Computed values

r2SCANh run on HgPbZn8Se6Te4 (C2, #5) finished: calculated band gap = 1.26 eV